1. OZn, vanadium substituting for Zn, defect charge +3, conc. 1E20 cm-3, temp. 300 K, relaxation-time approx., w/o free-carrier scattering: r2SCAN + T-matrix and Boltzmann transport (remark: this method missed its lab check on dopants that give free carriers; the defect's scattering is probably a little low) phonon frequency at 50% cumulative lattice thermal conductivity 1.6 THz, MFP below which phonons contribute 50% of the lattice thermal conductivity 140 nm
2. the aqueous cleavage of the Si-Si bond of Si(OSiH3)(SiH3)(OH)-SiH3 (a cluster model of silicon with oxygen) by F⁻, 3 further explicit waters, etchant at 1 mol/L, an alternative to the lowest path found, associative path: LC-ωPBE-D3(BJ)/SMD//B3LYP-D4 (remark: this method missed its lab check) ΔG‡ at 25 °C (maximum rise in G from the reactants or any prior minimum) 65.0 kJ mol⁻¹
3. the gas-phase abstraction MoCl5 + CH3 → MoCl4 + CH3Cl: transition-state theory with Eckart tunneling on ωB97M-V//ωB97X-D3(BJ) (remark: not checked against measurements; overstated, as the saddle lies below the reactants) log10(k_∞/k_coll) at 100 °C -5.4, log10(k_∞/k_coll) at 200 °C -5.3, log10(k_∞/k_coll) at 300 °C -5.2, log10(k_∞/k_coll) at 400 °C -5.2
4. substitutional defect Au_Se in an unsupported 2H-MoSe2 sheet one monolayer thick: hybrid DFT (HSE06) (remark: such values missed their lab check) ε(+/0) − E_v 0.70 eV, E_c − ε(+/0) 1.28 eV, (+1/0) charge transition level relative to the vacuum level -5.02 eV, ε(0/-) − E_v 1.50 eV, E_c − ε(0/-) 0.47 eV, (0/-1) charge transition level relative to the vacuum level -4.22 eV
5. adsorbate-free Si(001)-(2×1) surface whose three outermost layers are germanium, reaction Ge2H6(g) → GeH3* + GeH3* (dissociative adsorption; the two halves go to facing atoms of two dimer rows) at whichever two nearby dimer atoms give the lowest path (bare Ge and bare Ge), 2.36 nm² supercell: HSE06-D3(BJ)//r2SCAN+rVV10 (remark: not checked against measurements) binding energy before reaction (negative if bound) -0.77 eV, reaction energy from separated reactants to product -1.61 eV, reaction energy for the lowest-energy site found, from separated reactants to product -2.15 eV
6. Ga-doped m-Hf0.5Zr0.5O2 (P21/c), 12.5 cat% Ga, with 3.12% compensating O vacancies, epitaxially strained to the (111) plane of the polar phase at +2% biaxial strain, in its own lowest-energy orientation, single Hf14Zr14Ga4O62 SQS: DFT (LDA) (remark: not checked against measurements) pseudocubic short-axis length 4.870 Å, median of the three pseudocubic lattice parameters 5.072 Å, long-axis lattice parameter of the pseudocubic cell 5.269 Å
7. ZrPtAl (P-62c), r2SCAN structure: HSE06 + Boltzmann transport with a constant mean free path (remark: the same calculation in r2SCAN missed its lab check; so anisotropic that a polycrystal's value can lie far from the mean) weak-field ordinary Hall coefficient at 295 K with the magnetic field along the a axis 4.72 ×10⁻¹⁰ m³/C, initial slope dρ_H/dB of the ordinary Hall resistivity at 295 K for B ∥ c (negative if electron-like) 14.5 ×10⁻¹⁰ m³/C, orientation-averaged normal Hall coefficient at 295 K (low field, negative for n-type conduction) 7.97 ×10⁻¹⁰ m³/C
8. amorphous In-Ga-Zn-O (In:Ga:Zn = 2:2:1), O atom (bonded to 2 In and 1 Ga; 3.84 Å from the defect) at interstitial H (charge -1; as a hydroxyl; nearest metals Ga at 2.4 Å, Zn at 2.4 Å, Ga at 2.6 Å, In at 2.8 Å and Zn at 2.9 Å): LAK on r2SCAN geometries (remark: such values missed their lab check; a learned potential made the glass; it may ionize in a larger cell; metals trap two of the electrons, and in HSE06 such forms are almost never as stable as charge +1) C_Q (e²qQ/h) of ¹⁷O 5.04 MHz